{"formula": "4H-stannic selenide", "sg": "P63mc", "xc": "optB86b-vdW", "calculated bandgap energy [eV]": 0.19, "experiment": "SnSe2 (P-3m1): band gap = 1.03 eV (n-type)"}
{"formula": "ZnTe with 45% CdTe, doped with 10^17 cm⁻³ As, grown at 900 °C with anion share 0", "xc": "r2SCAN", "log10 of the free hole concentration p in cm⁻³": 17.40, "base-10 logarithm of the equilibrium solubility in cm⁻³": 20.05, "supersaturation (μ − μ_sat) [eV]": -1.30}
{"formula": "SiO2: α-quartz with 1 O and 1 H added, in charge state +1, structure 739a40", "xc": "PBEsol", "energy difference ΔE with respect to the starting configuration [eV]": 0.09}
{"formula": "europium hydride chloride", "sg": "P4/nmm", "xc": "DFT-r2SCAN", "elongation of the equilibrium crystal shape": 1, "equilibrium crystal shape (ECS) flatness": 2.4, "area fraction of the dominant facet family in the Wulff shape [%]": 47, "area-weighted mean surface energy from the Wulff construction [J/m²]": 0.39, "E_f of a 5 nm nanoparticle [eV per atom]": -1.710, "equilibrium morphology sphericity": 0.82}
{"formula": "Sr2Sm8S9F10", "sg": "I-4m2", "xc": "DFT-r2SCAN", "ΔEf [eV per atom]": -3.34}
{"formula": "Al2TeO6", "sg": "Fddd", "xc": "r2SCAN+rVV10", "net magnetic moment μ [Bohr magnetons per atom]": 0.00}
{"formula": "Mg2HfNi2", "sg": "I4mm", "xc": "DFT-r2SCAN", "remark": "the magnetic order is undecided", "net magnetic moment μ [Bohr magnetons per atom]": 0.03}
{"formula": "LiRe2Al2", "sg": "I4/mmm", "xc": "r2SCAN+rVV10", "theoretical density [g/cm3]": 10.16, "energy relative to competing phases [meV atom⁻¹]": 27, "cohesive energy of the solid [eV per atom]": 5.27, "total DOS at the Fermi energy [per eV per atom]": 0.33}